Simulation summary

Formula, Space group, Case, Method, Result
K3AgCr2O8, P-3m1, -, PBE, cell length a 5.942 Å; c 7.665 Å; mass per unit volume 3.239 g/cm^3; mean NN distance 1.944 Å; shortest Ag nearest-neighbour distance 2.415 Å; longest Ag–neighbour distance in the first coordination sphere 2.415 Å
In2GeSiO7, Cm, "+1.6% biaxial strain in the (100) plane, other dimensions held", HSE06@PBE, calculated VBM–CBM gap 3.98 eV